First-principles data

r2SCAN gives LaScMg2 (space group P4/mmm) a formation energy per atom of -0.06 eV atom⁻¹.
r2SCAN gives MnCu2Al3 (space group P4/mmm) a formation energy per atom of -0.25 eV atom⁻¹.
r2SCAN+rVV10 gives La10C4I15 (space group P-1) a formation energy per atom of -1.49 eV atom⁻¹.
r2SCAN predicts that ZrNi9Al2 (space group P4/mmm) has a formation energy per atom of -0.42 eV atom⁻¹.
r2SCAN gives YPt7Bi2P2 (space group I4/mmm) a formation energy per atom of -0.70 eV atom⁻¹.
r2SCAN gives YIrCu4 (space group F-43m) a formation energy per atom of -0.22 eV atom⁻¹.
r2SCAN gives YPd4Au3 (space group Pmma) a formation energy per atom of -0.50 eV atom⁻¹.
r2SCAN gives IrPdZnAl (space group P4mm) a formation energy per atom of -0.74 eV atom⁻¹.
r2SCAN+rVV10 gives Ag5UCl12 (space group P-1) a formation energy per atom of -1.08 eV atom⁻¹.
r2SCAN predicts that Zr5SnSb2 (space group I4/mcm) has a formation energy per atom of -0.73 eV atom⁻¹.
r2SCAN+rVV10 predicts that BiIBr4 (space group C2/c) has a formation energy per atom of -0.52 eV atom⁻¹.
r2SCAN gives Cr3GaCN (space group P-3m1) a formation energy per atom of -0.32 eV atom⁻¹.
r2SCAN predicts that Fe2CoPd5 (space group Pbam) has a formation energy per atom of -0.12 eV atom⁻¹.
r2SCAN+rVV10 gives C16H11MnN4O3 (space group P-1) a formation energy per atom of -0.12 eV atom⁻¹.
r2SCAN predicts that Cu6AuSn (space group P-6m2) has a formation energy per atom of 0.00 eV atom⁻¹.
r2SCAN gives AgHfGeO5 (space group C2/c) a formation energy per atom of -2.07 eV atom⁻¹.
r2SCAN gives CaAu2SnGe (space group P4/nmm) a formation energy per atom of -0.48 eV atom⁻¹.
r2SCAN predicts that CaMgIn2 (space group P4/mmm) has a formation energy per atom of -0.37 eV atom⁻¹.
r2SCAN predicts that Co4Ga3Al (space group P4/mmm) has a formation energy per atom of -0.28 eV atom⁻¹.
r2SCAN+rVV10 predicts that Li2SrPaBr8 (space group P-1) has a formation energy per atom of -1.84 eV atom⁻¹.
r2SCAN gives Ti5Sn3Si (space group P6_3/mcm) a formation energy per atom of -0.54 eV atom⁻¹.
r2SCAN predicts that Na3Cu2O4 (space group P2_1/c) has a formation energy per atom of -1.22 eV atom⁻¹.
r2SCAN+U predicts that InGaNpCl6 (space group P4_2nm) has a formation energy per atom of -1.54 eV atom⁻¹.
r2SCAN+rVV10 gives half-Heusler lanthanum platinum bismuthide a formation energy per atom of -1.15 eV atom⁻¹.